Simulation summary

## ordered ZnS0.25Se0.75 (Cm, monoclinic), under biaxial strain of -1.5% in the (001) plane
Stillinger-Weber (force field) results
mean atomic volume: 21.7 Å^3/atom

## HfSnSe (P4/nmm, tetragonal)
PBEsol results
theoretical energy band gap: 0.00 eV

## MgBe2Zn2Se5 (R3m, rhombohedral)
PBEsol results
mean atomic volume: 20.8 Å^3/atom

## Mo4SnPN2 (P-6m2, hexagonal)
PBEsol results
B0: 203 GPa

## Pb2ZrNbO6 (R3m)
SevenNet-l3i5 (machine-learned potential) results
formation energy from the elements: -2.16 eV atom⁻¹

## NaLi2BiBr6 (R3, rhombohedral)
PET-OMat-S (machine-learned potential) results
elastic stiffness constant C44: 6.27 GPa
polycrystalline Poisson's ratio ν (Hill average): 0.307
vL (polycrystal): 2.624 km/s
transverse elastic wave velocity in the polycrystal: 1.385 km/s
θD from elastic constants: 149.8 K

## In3AuBi4 (I-42m, tetragonal)
r2SCAN results
remark: without LO-TO splitting
maximum zone-center phonon frequency (no LO-TO splitting): 141 cm^-1

## Hf2N2Se (P-3m1)
PET-OMat-S (machine-learned potential) results
κl,avg (300 K): 13.82 W/(m·K)
κph(300 K) perpendicular to the c axis: 17.42 W/(m·K)
c-axis lattice thermal conductivity at room temperature: 6.616 W/(m·K)
average lattice thermal conductivity of the isotopically pure crystal at room temperature: 14.81 W/(m·K)

## Mg5InAl (P4/mmm)
SCAN+rVV10 results
theoretical energy band gap: 0.00 eV

## CaCu2SiS4 (I-42m), +1.6% uniaxial strain along [100], other dimensions held
LDA results
strain energy: 1.803 meV atom⁻¹
uniaxial stress (tension positive): 1.894 GPa

## RbLaSnBr6 (P312, trigonal), under biaxial strain of +2% in the (11-20) plane
PBEsol results
strain energy: 0.899 meV atom⁻¹
mean in-plane stress σ∥ (positive = tensile): 0.179 GPa

## ZnY2ScN (P4/mmm, tetragonal)
r2SCAN results
lattice parameter along the a axis: 4.798 Å
unit-cell parameter c: 4.358 Å
density: 5.002 g cm⁻³
average distance from each atom to its closest neighbor: 2.479 Å
mean Zn–neighbor distance (12 nearest neighbors): 3.291 Å

## FrAgF5 (C2/m, monoclinic), +2% (010) biaxial strain, out-of-plane dimension fixed
HISS results
electronic density of states near the Fermi level (within about 0.2 eV): 0.058 states/eV per atom

## Hf2VIn (P4/mmm, tetragonal)
PET-OMat-S (machine-learned potential) results
arithmetic mean of the Voigt and Reuss shear moduli: 44.47 GPa
Young's modulus (Voigt–Reuss–Hill average): 116.8 GPa
elastic stiffness constant C11: 139.8 GPa
elastic stiffness constant C12: 97.41 GPa
elastic stiffness constant C13: 86.45 GPa
elastic stiffness constant C33: 125.0 GPa

## ordered Mg0.25Cd0.75Te0.5S0.5 (Fmm2, orthorhombic)
OFR2 results
directional harmonic mean hole mass ⟨1/mh*⟩⁻¹: 0.325 mₑ
mixing enthalpy with respect to I-42m MgCd3Te4 and I-42m MgCd3S4: 36.56 meV atom⁻¹

## CuNi2Co3 (P4/mmm, tetragonal)
PBEsol results
transverse elastic wave velocity in the polycrystal: 3.347 km/s
θD from elastic constants: 506.9 K

## WInO4 (Cmmm, orthorhombic)
r2SCAN results
longest In–X distance (X = first-shell neighbor): 2.157 Å

## GaNbO4 (I-4), on the lattice of GaVO4
PBEsol results
lowest zone-center optical phonon frequency (negative if imaginary): 85.76 cm^-1
ε∞ (isotropic average): 2.748
n_avg (long-wavelength limit, mean over directions): 1.658
birefringence (ne − no): 0.003

## CdCuOS (P4/nmm, tetragonal), under biaxial strain of +0.75% in the (100) plane
r2SCAN results
remark: without LO-TO splitting
maximum zone-center phonon frequency (no LO-TO splitting): 596 cm^-1

## HfTi5Mo2Ga4 (C2/m), +2.4% biaxial strain in the (001) plane
r2SCAN results
theoretical energy band gap: 0.00 eV

## InZr3 (I4/mmm, tetragonal)
MS-B86bl results
electronic density of states near the Fermi level (within about 0.2 eV): 0.915 states/eV per atom
mean Fermi velocity ⟨vF⟩: 3.133 10⁵ m/s

## TiNbRu2 (P4/mmm, tetragonal), strained +2.4% in shear between [100] and [001]
HSE06 results
remark: without LO-TO splitting
maximum zone-center phonon frequency (no LO-TO splitting): 267 cm^-1

## KBaSb (P6_3/mmc, hexagonal)
PET-OMAD-S (machine-learned potential) results
lowest zone-center optical phonon frequency (negative if imaginary): 62.16 cm^-1
κl,avg (300 K): 1.129 W/(m·K)
κph(300 K) perpendicular to the c axis: 1.010 W/(m·K)
c-axis lattice thermal conductivity at room temperature: 1.365 W/(m·K)
average lattice thermal conductivity of the isotopically pure crystal at room temperature: 1.132 W/(m·K)

## PdRh2 (I4/mmm, tetragonal)
LDA results
formation energy from the elements: 0.06 eV atom⁻¹